According to DFT-r2SCAN, ZrAuGaAl (space group No. 47) has a Zr 4d partial density of states at the Fermi level per eV per Zr atom of 0.87, an Au 5d partial density of states at the Fermi level per eV per Au atom of 0.15, a Ga 4s partial density of states at the Fermi level per eV per Ga atom of 0.025, a Ga 4p partial density of states at the Fermi level per eV per Ga atom of 0.17 and an Al 3p partial density of states at the Fermi level per eV per Al atom of 0.18.
According to DFT-r2SCAN, Ca2Co2Rh3B4 (space group Fmmm) has a Ca 3d partial density of states at the Fermi level per eV per Ca atom of 0.16, a Co 3d partial density of states at the Fermi level per eV per Co atom of 0.57, a Rh 4d partial density of states at the Fermi level per eV per Rh atom of 0.38 and a B 2p partial density of states at the Fermi level per eV per B atom of 0.30.
At the DFT-r2SCAN level, AgGa2Al5 (space group No. 139) shows an Ag 4d partial density of states at the Fermi level per eV per Ag atom of 0.067, a Ga 4s partial density of states at the Fermi level per eV per Ga atom of 0.11, a Ga 4p partial density of states at the Fermi level per eV per Ga atom of 0.18 and an Al 3p partial density of states at the Fermi level per eV per Al atom of 0.19.
According to DFT-r2SCAN, CaScMg2Pd4 (space group No. 166) has a Ca 3d partial density of states at the Fermi level per eV per Ca atom of 0.37, a Sc 3d partial density of states at the Fermi level per eV per Sc atom of 0.67 and a Pd 4d partial density of states at the Fermi level per eV per Pd atom of 0.16.